Computed values

Task: estimate the r2SCAN result for Ga2YLaO6 (C2).
Answer: magnetic moment 0.0 μB/atom